Calculated properties

According to rev-vdW-DF2, pseudomorphic aluminum on tungsten (110) (remark: the same calculation in r2SCAN+rVV10 missed its lab check on wetting) has a ΔE per atom for adding monolayer 1 from unstrained bulk metal (< 0 for wetting) of -0.88 eV, a ΔE per atom for adding monolayer 2 from unstrained bulk metal of -0.17 eV, a ΔE per atom for adding monolayer 3 from unstrained bulk metal of 0.05 eV, a surface energy change Δγ at 1 ML, with the film metal referenced to its bulk of -1.97 J/m2, a binding energy per atom of the first monolayer relative to free atoms (positive = bound) of 4.22 eV and an overlayer-to-subsurface energy difference per atom, E_sub − E_surf, for the first ML capped by one substrate layer of 1.05 eV. According to PBEsol, pseudomorphic V on W(100) (remark: the same calculation in r2SCAN+rVV10 missed its lab check on wetting) has a ΔE per atom for adding monolayer 1 from unstrained bulk metal (< 0 for wetting) of -0.81 eV, a ΔE per atom for adding monolayer 2 from unstrained bulk metal of -0.06 eV, a ΔE per atom for adding monolayer 3 from unstrained bulk metal of -0.13 eV, a surface energy change Δγ at 1 ML, with the film metal referenced to its bulk of -1.30 J/m2 and an overlayer-to-subsurface energy difference per atom, E_sub − E_surf, for the first ML capped by one substrate layer of 0.61 eV. At the r²SCAN+rVV10 level, pseudomorphic vanadium on palladium (111) (remark: this method missed its lab check on wetting; the slab's magnetism may be an artefact) shows a ΔE per atom for adding monolayer 1 from unstrained bulk metal (< 0 for wetting) of 0.32 eV, a ΔE per atom for adding monolayer 2 from unstrained bulk metal of -0.25 eV, a ΔE per atom for adding monolayer 3 from unstrained bulk metal of 0.09 eV, a surface energy change Δγ at 1 ML, with the film metal referenced to its bulk of 0.78 J/m2, a binding energy per atom of the first monolayer relative to free atoms (positive = bound) of 4.59 eV and an overlayer-to-subsurface energy difference per atom, E_sub − E_surf, for the first ML capped by one substrate layer of -1.11 eV. According to r²SCAN+rVV10, pseudomorphic V on clean cubic TaN(100) (remark: this method missed its lab check on wetting; depends on the slab's thickness, as the crystal is unstable; includes a change of the substrate itself; a soft, vacancy-free slab, unlike the real crystal; the slab's layers can slide, which moves energies by 0.2 eV) has a ΔE per atom for adding monolayer 1 from unstrained bulk metal (< 0 for wetting) of 0.19 eV, a ΔE per atom for adding monolayer 2 from unstrained bulk metal of -0.38 eV, a surface energy change Δγ at 1 ML, with the film metal referenced to its bulk of 0.31 J/m2 and a binding energy per atom of the first monolayer relative to free atoms (positive = bound) of 4.72 eV. At the rev-vdW-DF2 level, pseudomorphic Mg/ML-WSe₂, where ML denotes a single layer of WSe₂ (remark: the same calculation in r2SCAN+rVV10 missed its lab check on wetting) shows a ΔE per atom for adding monolayer 1 from unstrained bulk metal (< 0 for wetting) of 0.39 eV, a ΔE per atom for adding monolayer 2 from unstrained bulk metal of 0.08 eV, a ΔE per atom for adding monolayer 3 from unstrained bulk metal of 0.03 eV, a surface energy change Δγ at 1 ML, with the film metal referenced to its bulk of 0.66 J/m2 and a binding energy per atom of the first monolayer relative to free atoms (positive = bound) of 0.98 eV. At the r²SCAN+rVV10 level, pseudomorphic silver on ruthenium (0001) (remark: this method missed its lab check on wetting) shows a ΔE per atom for adding monolayer 1 from unstrained bulk metal (< 0 for wetting) of -0.25 eV, a ΔE per atom for adding monolayer 2 from unstrained bulk metal of 0.06 eV, a ΔE per atom for adding monolayer 3 from unstrained bulk metal of 0.12 eV, a surface energy change Δγ at 1 ML, with the film metal referenced to its bulk of -0.65 J/m2, a binding energy per atom of the first monolayer relative to free atoms (positive = bound) of 3.43 eV and an overlayer-to-subsurface energy difference per atom, E_sub − E_surf, for the first ML capped by one substrate layer of 1.35 eV. According to r²SCAN+rVV10, pseudomorphic Pt on Zr(0001) (remark: this method missed its lab check on wetting; the slab's magnetism may be an artefact) has a ΔE per atom for adding monolayer 1 from unstrained bulk metal (< 0 for wetting) of -1.12 eV, a ΔE per atom for adding monolayer 2 from unstrained bulk metal of 1.06 eV, a ΔE per atom for adding monolayer 3 from unstrained bulk metal of 0.47 eV, a surface energy change Δγ at 1 ML, with the film metal referenced to its bulk of -1.97 J/m2, a binding energy per atom of the first monolayer relative to free atoms (positive = bound) of 7.22 eV and an overlayer-to-subsurface energy difference per atom, E_sub − E_surf, for the first ML capped by one substrate layer of -0.07 eV. At the PBEsol level, pseudomorphic Pb on bare ZrN(100) (remark: the same calculation in r2SCAN+rVV10 missed its lab check on wetting) shows a ΔE per atom for adding monolayer 1 from unstrained bulk metal (< 0 for wetting) of 0.07 eV and a surface energy change Δγ at 1 ML, with the film metal referenced to its bulk of 0.10 J/m2. At the r²SCAN+rVV10 level, pseudomorphic rhodium on silver (111) (remark: this method missed its lab check on wetting) shows a ΔE per atom for adding monolayer 1 from unstrained bulk metal (< 0 for wetting) of 1.05 eV, a ΔE per atom for adding monolayer 2 from unstrained bulk metal of 0.02 eV, a ΔE per atom for adding monolayer 3 from unstrained bulk metal of 0.18 eV, a surface energy change Δγ at 1 ML, with the film metal referenced to its bulk of 2.33 J/m2, a binding energy per atom of the first monolayer relative to free atoms (positive = bound) of 4.74 eV and an overlayer-to-subsurface energy difference per atom, E_sub − E_surf, for the first ML capped by one substrate layer of -0.40 eV. According to RPBE, pseudomorphic gold on tantalum (100) (remark: the same calculation in r2SCAN+rVV10 missed its lab check on wetting) has a ΔE per atom for adding monolayer 1 from unstrained bulk metal (< 0 for wetting) of -1.16 eV, a ΔE per atom for adding monolayer 2 from unstrained bulk metal of -0.24 eV, a ΔE per atom for adding monolayer 3 from unstrained bulk metal of 0.07 eV, a surface energy change Δγ at 1 ML, with the film metal referenced to its bulk of -1.67 J/m2, a binding energy per atom of the first monolayer relative to free atoms (positive = bound) of 3.62 eV and an overlayer-to-subsurface energy difference per atom, E_sub − E_surf, for the first ML capped by one substrate layer of 1.98 eV. According to r²SCAN+rVV10, pseudomorphic vanadium on molybdenum (110) (remark: this method missed its lab check on wetting) has a ΔE per atom for adding monolayer 1 from unstrained bulk metal (< 0 for wetting) of -0.20 eV, a ΔE per atom for adding monolayer 2 from unstrained bulk metal of -0.17 eV, a ΔE per atom for adding monolayer 3 from unstrained bulk metal of -0.05 eV, a surface energy change Δγ at 1 ML, with the film metal referenced to its bulk of -0.45 J/m2, a binding energy per atom of the first monolayer relative to free atoms (positive = bound) of 5.11 eV and an overlayer-to-subsurface energy difference per atom, E_sub − E_surf, for the first ML capped by one substrate layer of -0.18 eV. At the PBEsol level, pseudomorphic copper on rhenium (0001) (remark: the same calculation in r2SCAN+rVV10 missed its lab check on wetting) shows a ΔE per atom for adding monolayer 1 from unstrained bulk metal (< 0 for wetting) of -0.12 eV, a ΔE per atom for adding monolayer 2 from unstrained bulk metal of 0.03 eV, a ΔE per atom for adding monolayer 3 from unstrained bulk metal of 0.13 eV, a surface energy change Δγ at 1 ML, with the film metal referenced to its bulk of -0.30 J/m2, a binding energy per atom of the first monolayer relative to free atoms (positive = bound) of 4.20 eV and an overlayer-to-subsurface energy difference per atom, E_sub − E_surf, for the first ML capped by one substrate layer of 1.11 eV.